Crystal & Symmetry & System & Method & Specific surface energy [J m⁻²] \\
\hline
MgSc2O4 & Fd-3m & (310) surface & DFT-PBEsol & 1.48 \\